rhombohedral SrMgCuZn [R3m]
functional: AM05
enthalpy of formation: -0.06 eV per atom

trigonal Co2PbGe2 [P-3m1]
functional: DFT-r2SCAN
enthalpy of formation: 0.30 eV per atom

monoclinic NaGeH3 [P21/m]
functional: r2SCAN+D3(BJ)-ATM
enthalpy of formation: -0.10 eV per atom

tetragonal YTiSb [P4/nmm]
functional: DFT-HSE06
enthalpy of formation: -0.89 eV per atom